## Rb2LiSbCl6 [Fm-3m]
r2SCAN+rVV10, calibrated results
isomer shift of ¹²¹Sb: -10.96 mm/s

## AcSbTe [P4/nmm, No. 129], element: Sb
r2SCAN, calibrated results
isomer shift of ¹²¹Sb: -1.31 mm/s

## Cs2SbBr6 [Fm-3m, No. 225]
r2SCAN+rVV10, calibrated results
isomer shift of ¹²¹Sb: -4.28 mm/s

## SbPO4 [P21/m]
r2SCAN+rVV10, calibrated results
isomer shift of ¹²¹Sb: -6.80 mm/s